DFT results

compound; space group; system; theory; remark; result
Al(CH3CH(CH2)CH3)Cl adsorbed on Al-terminated γ-TiAl(110); -; -; r2SCAN+rVV10//rev-vdW-DF2; "the same calculation in rev-vdW-DF2 missed its lab check; the slab's lower magnetic state isn't used"; formation energy relative to Al(s), CH₄(g), HCl(g) and H₂(g) 0.23 eV
bare Pnma-NiSi(010) (shortest cell edge along b); -; "surface Si atom (bonded to 4 Ni and Si, and to Si of the adsorbate; 0.1 Å above the adsorbate-free surface's top heavy atom) beside reacted SiHCl3 (split into Cl2HSi (on Ni and Si) and Cl (on Si)), coverage = 0.89/nm2"; r2SCAN ΔSCF on r2SCAN+rVV10 geometries; "its lab check passed, but had no case like this; the thin slab distorts; the surface is metastable, as it has a lower form; other products may be lower"; "Si 2p3/2 BE (vs. EF, one-point calibration to experiment) 99.18 eV; Si 2p3/2 relative binding energy (substrate line set to zero) -0.39 eV; initial-state part of BE(Si 2p3/2) − BE(substrate Si 2p3/2) -0.43 eV; final-state contribution to the Si 2p3/2 core-level shift relative to the substrate peak 0.04 eV"
gas-phase formation of Ni(CH₂CHCH₂)(SiH₃) and SiH₃CH₂CHCH₂ from Ni(CH₂CHCH₂)₂ and Si₂H₆ by silylation; -; -; ωB97X-D3(BJ); -; "interatomic distance R(Ni-Si) of the newly created bond in the first product 2.24 Å; Mayer bond order of the new Ni-Si bond in the first product 0.82; net atomic charge of Ni in the first product by Hirshfeld partitioning 0.12 e; length of the newly formed Si–C bond in the second product 1.88 Å; Mayer bond order of the new Si-C bond in the second product 1.03; Hirshfeld charge on Si in the second product 0.31 e"
Pca2_1 Hf₀.₅Zr₀.₅O₂ (110) slab in vacuum (8 cation layers); -; polar c axis, alternating Hf/Zr planes, 3 × (O → NH) per 37 Å² surface cell on each side; r2SCAN+rVV10; not checked against measurements; "average metal–NH bond length of surface μ_3-NH 2.24 Å; mean QTAIM charge of surface NH with 3 nearest-neighbour cations -1.27 e; average M–NH₂ bond length for surface NH₂ coordinated to 1 cation 2.09 Å; average q_Bader of surface NH₂ bound to 1 cation -0.64 e; average surface M–O_3c bond length 2.10 Å; mean net Bader charge of surface O coordinated to 3 metal atoms -1.31 e"
In-Ga-O in the amorphous phase (In:Ga at. ratio 1:2); -; "Ga atom (bonded to 4 O and 1 H; to 5 O without the defect; 1.85 Å from the defect) at an O vacancy holding two H (charge +2; as one H on metal and a hydroxyl; the missing O was bonded to 4 Ga; nearest metals Ga at 1.8 Å, Ga at 2.0 Å, Ga at 2.2 Å, Ga at 2.2 Å and Ga at 3.3 Å)"; HSE06 on r2SCAN geometries; "such values missed their lab check; a learned potential made the glass"; ⁷¹Ga NMR quadrupolar coupling parameter C_Q -17.3 MHz
adsorbed Mo(CO)₄ on Si-terminated tetragonal MoSi₂(112); -; -; rev-vdW-DF2; "this method missed its lab check; some starts fell apart, so it may be short-lived"; formation energy relative to Mo(s), CH₄(g), H₂O(g) and H₂(g) 6.00 eV
bulk solid Rh₄F₂₀; -; P21/c phase, molecular solid, 2 formula units in each primitive cell; rev-vdW-DF2; the crystal's vibrations may need more k-points; lowest zone-centre optical phonon wavenumber 31 cm-1
wet-etch step in which aqueous H₂O₂ breaks the Sn-O bond of the SnO₂ cluster model Sn(OH)₃-OSn(OH)₃ while keeping its own O-O bond; -; 3 additional explicit water molecules, 1 M etchant, pathway in which the metal first binds the incoming group; ωB97M-V/SMD//B3LYP-D4; "this method missed its lab check; the metal has fewer neighbors than in many solids, so may react far more easily than its film; the metal may hold too few waters; ωB97M-V's barriers on metals are below measured ones; forms with a further bridge, which can be much lower, were left out"; "gas-phase electronic component of the free-energy barrier at 25 °C 81.7 kJ/mol; continuum solvation contribution to the Gibbs energy of activation at 25 °C -29.5 kJ/mol; ZPE part of the Gibbs barrier (25 °C) -3.2 kJ/mol; ΔH_therm contribution to ΔG‡(25 °C) -0.4 kJ/mol; ΔG‡ − ΔH‡ at 25 °C (entropic term, −TΔS‡) 0.6 kJ/mol"
atomic F adsorbed on bare anatase TiO2(001); -; coverage 0.78 per nm²; r2SCAN+rVV10; "not checked against measurements; the real surface's reconstruction is left out; a bond of the surface opens"; "adsorption energy (negative if bound) -3.12 eV; ΔE_ads relative to ½ F₂(g) -2.26 eV"
aqueous conversion of [In(C4H4NO2)(H2O)5]²⁺ (octahedral, singlet, ligand bound by 1 amide N) to [In(C4H4NO2)(H2O)6]²⁺ (pentagonal bipyramidal, singlet, ligand bound by 1 amide N); -; "balanced by liquid water; ligand, in any protonation state: succinimidate"; PBE0-D3(BJ)/SMD//B3LYP-D4 with no outer waters; not checked against measurements; standard Gibbs energy difference (products − reactants) at 25 °C 28.7 kJ/mol
InGaZnO₄; P2/m; substitutional Cr on the Ga site (Cr_Ga), cation-ordered cell, M = 2 μB at charge +1, M = 3 μB at charge 0; HSE06; such barriers missed their lab check, and real ones can be far lower; "Eb,n (classical, CC diagram, q = +1 before capture) 0.02 eV; electron capture barrier from Marcus theory (initial charge state +1) 0.02 eV; height of the crossing point above the initial-state minimum in the configuration coordinate diagram, hole capture at q = 0 0.11 eV; activation barrier for capture of a hole at charge 0, Marcus model 0.08 eV"
rutile SnO2; P42/mnm; Mo on Sn's site, charge +2, no free-carrier scattering, averaged over directions; r2SCAN + T-matrix and Boltzmann transport; "this method missed its lab check on dopants that give free carriers; the defect's scattering is probably a little low; the change in the bonds probably reaches beyond the atoms calculated"; "κph (T = 300 K, n_def = 1 × 10¹⁷ cm⁻³) 47.1 W/(m K); lattice thermal conductivity at 300 K for a defect concentration of 1 × 10¹⁸ cm⁻³ 46.9 W/(m K); lattice thermal conductivity at 300 K for a defect concentration of 1 × 10¹⁹ cm⁻³ 44.9 W/(m K); lattice thermal conductivity (LTC) with 1 × 10^20 defects/cm^3 at T = 300 K 34.0 W/(m K); κ_lat(300 K) at a defect concentration of 1×10²¹ cm⁻³ 15.9 W/(m K)"
a single Ru adatom on monolayer MoS2; -; -; PBEsol; the same calculation in r2SCAN+rVV10 missed its lab check on barriers; adatom migration barrier for hopping in the most favorable direction 1.028 eV
amorphous HfO2 with 6.7 OH per nm²; -; "reaction [C4H9S]* + HfI4 → I* + [C4H9S]HfI3 at a full inhibitor layer of butanethiol (bound by BuSH + OH* → C4H9S* + H2O; 3.3 per nm²), 1.19 nm² cell, gas at 10 Pa"; transition-state theory on ωB97M-V//r2SCAN+rVV10; "not checked against measurements; from a constrained structure, not a true saddle; in the adsorbed product the ligand only bridges to the surface; one patch of a glass that a learned potential made; with estimated vibrations"; "log10 of the site-normalized net reaction rate in s⁻¹ at 150 °C, with competing channels neglected 3.4; log10 of the site-normalized net reaction rate in s⁻¹ at 250 °C, with competing channels neglected 3.9; log10 of the site-normalized net reaction rate in s⁻¹ at 350 °C, with competing channels neglected 3.9"
Co_6 adsorbed on F-covered α-cristobalite SiO₂(101) (4.9 F/nm²); -; lowest-lying isomer found, unreacted with the support; rev-vdW-DF2; "the same calculation in r2SCAN+rVV10 missed its lab check; a cluster changed between flat and heaped in this method"; "energy gain per atom on clustering of isolated adatoms (positive if clustering is favourable) 2.73 eV; ΔE per atom relative to bulk metal 2.30 eV; per-atom atomisation energy of the adsorbed cluster into gas-phase atoms, leaving the clean slab 2.87 eV"
gas-phase reaction e + SiH(NCO) → NCO⁺ + SiH + 2e; -; -; PBE0-D3(BJ)//ωB97X-D3(BJ); not checked against measurements; thermodynamic energy threshold E_thr at 0 K 16.38 eV
the gas-phase reaction WO2(NH2)2 → WO2(NH2) + NH2; -; -; a collision-limit estimate on r2SCAN-D4//PBE0-D3(BJ); not checked against measurements; "log10 of an upper bound on the high-pressure rate constant in s⁻¹ at 200 °C -26.1; log10 of an upper bound on the high-pressure rate constant in s⁻¹ at 300 °C -18.4; log10 of an upper bound on the high-pressure rate constant in s⁻¹ at 400 °C -12.9"
film of Al₂O₃ on SiO₂-covered Si(001); -; "Al atom (bonded to 5 O at 1.77 to 2.05 Å; 3.2 Å into the amorphous Al2O3 from the SiO2/Al2O3 interface nearest the channel's lower face) in a stack"; PBEsol ΔSCF on HSE06 geometries; "atoms' shifts narrowly missed their lab check; one small model of the interface; a final state kept from drawing electrons into an empty level; the frozen core made Al's shifts 12% off in test molecules"; "core-level shift (CLS) of Al 2p from its mean binding energy at interior sites of the amorphous Al₂O₃ 0.41 eV; initial-state shift ΔEB of the Al 2p level relative to its mean in the interior of the amorphous Al₂O₃ 0.44 eV; core-hole screening contribution to the Al 2p shift with respect to the average line in the interior of the amorphous Al₂O₃ -0.03 eV"
TaSi2; P6222; Pt migration by the vacancy mechanism, on Ta's site, paired with a vacancy of Ta; optB86b-vdW on r2SCAN geometries; not checked against measurements; binding energy of the solute–vacancy pair (positive values mean binding) 0.31 eV
amorphous Si₃N₄ with surface densities of 4.3 NH₂ and 4.3 NH per nm²; -; "reaction N-[C2H6ClSi]* + MoCl5 → N-MoCl4* + [C2H6ClSi]Cl at a full inhibitor layer of dichlorodimethylsilane (bound by SiMe2Cl2 + H* → SiC2H6Cl* + HCl; 2.6 per nm²), less one molecule per cell,, A = 1.16 nm² per cell"; HSE06-D3(BJ)//r2SCAN+rVV10; "not checked against measurements; a structure isn't fully relaxed; from a constrained structure, not a true saddle; its edge-sharing tetrahedra may be unusually reactive; one patch of a glass that a learned potential made; the slab has a lower form"; "ETS relative to the separated reactants 3.16 eV; Ea from the adsorbed state 4.55 eV"
isolated Kr⁰–Rb⁰ atom pair; -; lowest state found, V(r)/(Z_1Z_2e²/4πε_0r); scalar-relativistic r2SCAN; not checked against measurements; "screening function Φ(R = 1.3 Å) 0.00466; screening function Φ(R = 1.4 Å) 0.00368; screening function Φ(R = 1.5 Å) 0.00291; screening function Φ(R = 1.6 Å) 0.00228; screening function Φ(R = 1.8 Å) 0.00139; screening function Φ(R = 2 Å) 0.000830"
inward diffusion of C at the Si-terminated C54-TiSi2(111) surface; -; axes a < b < c, 1.5 C atoms/nm², from its most stable site on the surface to that up to 2.15 Å deep; r2SCAN+rVV10 + harmonic transition-state theory on rescaled rev-vdW-DF2 geometries and vibrations; "not checked against measurements; the clean surface is partly reconstructed; a host atom moved far off its site"; "base-10 logarithm of the rate constant in s⁻¹ at 200 °C -3.3; base-10 logarithm of the rate constant in s⁻¹ at 300 °C -0.4; base-10 logarithm of the rate constant in s⁻¹ at 400 °C 1.6"
bare Cu(111) surface; -; "reaction Ru(dmbd)(CO)3 → Ru(dmbd)(CO)2* + CO* (Ru(dmbd)(CO)3 = tricarbonyl(2,3-dimethylbutadiene)ruthenium) at a full inhibitor layer of butylphosphonic acid (bound by BuPO3H2 → PC4H10O3* + ½ H2; 5.4 per nm²), less one molecule per cell,, 1.48 nm² supercell, gas pressure 10 Pa"; transition-state theory on rev-vdW-DF2//r2SCAN+rVV10; "not checked against measurements; a higher saddle may lie on the way; from a constrained structure, not a true saddle; the inhibitors move aside, over an unknown barrier; the product can fall back, so it assumes a further step that takes 1 s; the reference layer relaxed to a lower form; the top may be a constrained point on the way into the layer; with estimated vibrations"; "log10 of the site-normalized net reaction rate in s⁻¹ at 150 °C, with competing channels neglected -37.5; log10 of the site-normalized net reaction rate in s⁻¹ at 250 °C, with competing channels neglected -33.5; log10 of the site-normalized net reaction rate in s⁻¹ at 350 °C, with competing channels neglected -30.8"
loss of one O atom from adsorbed MoOI₃ to the Mo(110) surface, leaving MoI₃* and O*; -; -; harmonic transition-state theory on r2SCAN+rVV10//rev-vdW-DF2; "the same calculation in rev-vdW-DF2 missed its lab check on barriers; a bond is so stretched that an adsorbate may be little more than its pieces; further bonds break past the saddle"; log10 of the reverse rate constant in s⁻¹ at 300 °C, per site at unit coverages 8.2